Calculated properties

formula	symmetry	case	functional	remark	result
Pd2Si3	P63/mmc, hexagonal	uniaxially strained by +2.4% along [0001]	r²SCAN+rVV10	-	volume 15.8 Å³ per atom
TaAu3	P-6m2	-	PBEsol	-	phonon-limited basal-plane resistivity at room temperature 11.32 μΩ cm; phonon contribution to the c-axis resistivity at room temperature 19.77 μΩ cm; λep 0.372; electronic mean free path ℓ at room temperature 9.397 nm
rhombohedral InSe	-	sheared by +1.12% between the [1-100] and [11-20] axes	HSE06+D3	-	lowest Γ-point phonon frequency excluding acoustic modes (imaginary reported as negative) 39.58 cm-1
AuCuIn4	P4/mmm, tetragonal	-	OFR2	-	volume 21.9 Å³ per atom
HfPdTe4	P-3m1, trigonal	-	PBEsol+SOC	-	density of states N(E) averaged over approximately EF ± 0.2 eV 0.452 states/eV per atom
Cd7S4TeSe2	Cm	-	PET-MAD-S 1.6 (machine-learned potential)	-	E_f -0.76 eV atom⁻¹
Mg3Cu2In	P4/mmm, tetragonal	biaxially strained by -1.5% in the (001) plane	PBEsol	doubtful: the k-mesh, or the interpolation on it, may be too coarse	strain energy per atom 3.081 meV atom⁻¹; average in-plane stress (tensile positive) -2.039 GPa
MgLu3O	Pm-3m, cubic	biaxially strained by +3% in the (111) plane, cell otherwise fixed	PET-OMAD-S (machine-learned potential)	-	strain energy per atom 19.48 meV atom⁻¹; average in-plane stress (tensile positive) 4.786 GPa